Q: What does LAK on r²SCAN geometries give for β-Ga2O3:Pb (C2/m) with [Pb] = 1.6×10²¹ cm⁻³ (4.17% of the Ga sites) (neutral impurity under periodic boundary conditions, site surrounded by 6 O, site-symmetry group m (C_s), cell held at the undoped r2SCAN lattice, without spin-orbit coupling) (remark: not checked against measurements; another form is close in energy, and other methods may prefer it)?
A: The conduction band velocity normalized to the undoped band's at the level one electron per dopant would reach (corrected for the dopant array's band folding) is 0.95, the unfolded conduction-band spectral weight at the Fermi level expected for one electron per dopant is 78 %, the Pb character of the CB (at E_F for 1 e⁻ per dopant) is 4.0 % and the percentage contribution of the replaced atom to the undoped conduction band, at the level it would fill to if each dopant gave one electron is 2.1 %.

Task: estimate the LAK on r²SCAN+rVV10 geometries result for HfS2 in space group P-3m1 doped to 3.1×10²⁰ cm⁻³ with As on the S sublattice (1.04% of sites) (bulk layered material, ordered neutral dopants, lattice constants fixed at pristine r2SCAN+rVV10 values, SOC neglected) (remark: not checked against measurements).
Answer: unfolded valence-band group velocity relative to the undoped host at the one-hole-per-dopant Fermi level 0.93, spectral weight remaining in the unfolded VB where the Fermi level would lie for one hole per dopant 80 %, As site projection of the valence band at the Fermi level of one hole per dopant 6.2 % and share of the band on the replaced atom before doping, valence band, at the level that one hole per dopant would reach 1.0 %

Q: What does r2SCAN give for InAlP2 (P-4m2) with Si on 12.5% of the Al sites (1.4×10²¹ cm⁻³) (ordered alloy, periodic array of neutral dopants, at the undoped r2SCAN lattice, no spin-orbit coupling) (remark: not checked against measurements)?
A: The band velocity at the Fermi surface normalized to the undoped band's (corrected for the dopant array's band folding) is 0.95, the unfolded spectral weight at the Fermi level is 89 %, the projection of the band onto Si atoms at the Fermi surface is 7.8 % and the site-projected band weight at the Fermi surface (replaced atom, before doping) is 2.5 %.

Task: estimate the LAK on r²SCAN geometries result for β-Ga2O3 (space group C2/m) doped with 6.3×10²⁰ cm⁻³ Tl substituting for 1.67% of the Ga (neutral impurity under periodic boundary conditions, site surrounded by 6 O, site-symmetry group m (C_s), cell held at the undoped r2SCAN lattice, without spin-orbit coupling) (remark: not checked against measurements; another form is close in energy, and other methods may prefer it).
Answer: conduction band velocity normalized to the undoped band's at the level one electron per dopant would reach (corrected for the dopant array's band folding) 0.93, unfolded conduction-band spectral weight at the Fermi level expected for one electron per dopant 84 %, Tl character of the CB (at E_F for 1 e⁻ per dopant) 12 % and percentage contribution of the replaced atom to the undoped conduction band, at the level it would fill to if each dopant gave one electron 0.9 %

Task: estimate the TASK on r²SCAN+rVV10 geometries result for HfS2 in space group P-3m1 doped to 6.2×10²⁰ cm⁻³ with V on the Hf sublattice (4.17% of sites) (bulk layered material, ordered neutral dopants, lattice constants fixed at pristine r2SCAN+rVV10 values, SOC neglected) (remark: not checked against measurements).
Answer: conduction band velocity normalized to the undoped band's at the level one electron per dopant would reach (corrected for the dopant array's band folding) 0.93, unfolded conduction-band spectral weight at the Fermi level expected for one electron per dopant 73 %, V character of the CB (at E_F for 1 e⁻ per dopant) 14 % and percentage contribution of the replaced atom to the undoped conduction band, at the level it would fill to if each dopant gave one electron 3.4 %

Q: What does HSE06 on r²SCAN geometries give for ZnTe (space group F-43m) doped with 5.6×10²⁰ cm⁻³ Cl occupying 3.12% of the Te sublattice (neutral dopants in a periodic supercell, lattice constants fixed at the undoped r2SCAN+rVV10 values, without SOC) (remark: not checked against measurements; its carriers are neither clearly free nor bound)?
A: The conduction band velocity normalized to the undoped band's at the level one electron per dopant would reach (corrected for the dopant array's band folding) is 1.02, the unfolded conduction-band spectral weight at the Fermi level expected for one electron per dopant is 90 %, the Cl character of the CB (at E_F for 1 e⁻ per dopant) is 3.0 % and the percentage contribution of the replaced atom to the undoped conduction band, at the level it would fill to if each dopant gave one electron is 1.4 %.

Task: estimate the HSE06 on r²SCAN geometries result for Se-doped InAlP2 (P4̅m2), 6.25% Se_P, 1.4×10²¹ cm⁻³ (non-SOC calculation, ordered alloy host at its undoped r2SCAN lattice constants, periodic neutral impurity array) (remark: not checked against measurements).
Answer: band velocity at the Fermi surface normalized to the undoped band's (corrected for the dopant array's band folding) 1.05, unfolded spectral weight at the Fermi level 92 %, projection of the band onto Se atoms at the Fermi surface 3.7 % and site-projected band weight at the Fermi surface (replaced atom, before doping) 2.2 %

Q: What does HSE06 on r²SCAN geometries give for Si:Be (Fd-3m, [Be] = 7.7×10²⁰ cm⁻³, 1.56% of Si sites) (periodically doped with neutral impurities, r2SCAN cell parameters from before doping, excluding SOC) (remark: not checked against measurements)?
A: The band velocity at the Fermi surface normalized to the undoped band's (corrected for the dopant array's band folding) is 0.98, the unfolded spectral weight at the Fermi level is 71 %, the projection of the band onto Be atoms at the Fermi surface is 8.0 % and the site-projected band weight at the Fermi surface (replaced atom, before doping) is 1.6 %.

Task: estimate the r2SCAN result for SnO2 (P42/mnm) with Pb on 2.08% of the Sn sites (5.7×10²⁰ cm⁻³) (periodic array of neutral dopants, at the undoped r2SCAN lattice, no spin-orbit coupling) (remark: not checked against measurements).
Answer: conduction band velocity normalized to the undoped band's at the level one electron per dopant would reach (corrected for the dopant array's band folding) 0.96, unfolded conduction-band spectral weight at the Fermi level expected for one electron per dopant 90 %, Pb character of the CB (at E_F for 1 e⁻ per dopant) 8.0 % and percentage contribution of the replaced atom to the undoped conduction band, at the level it would fill to if each dopant gave one electron 1.1 %

Task: estimate the TASK on r²SCAN geometries result for rutile GeO2 (P42/mnm) with Nb on 2.08% of the Ge sites (7.5×10²⁰ cm⁻³) (periodic array of neutral dopants, at the undoped r2SCAN lattice, no spin-orbit coupling) (remark: not checked against measurements).
Answer: conduction band velocity normalized to the undoped band's at the level one electron per dopant would reach (corrected for the dopant array's band folding) 0.97, unfolded conduction-band spectral weight at the Fermi level expected for one electron per dopant 96 %, Nb character of the CB (at E_F for 1 e⁻ per dopant) 0.3 % and percentage contribution of the replaced atom to the undoped conduction band, at the level it would fill to if each dopant gave one electron 1.2 %

Q: What does HSE06 on r²SCAN geometries give for GaP (space group F-43m) doped with 7.7×10²⁰ cm⁻³ Si occupying 3.12% of the P sublattice (periodically doped with neutral impurities, r2SCAN cell parameters from before doping, excluding SOC) (remark: not checked against measurements)?
A: The band velocity at the Fermi surface normalized to the undoped band's (corrected for the dopant array's band folding) is 1, the unfolded spectral weight at the Fermi level is 79 %, the projection of the band onto Si atoms at the Fermi surface is 7.2 % and the site-projected band weight at the Fermi surface (replaced atom, before doping) is 2.3 %.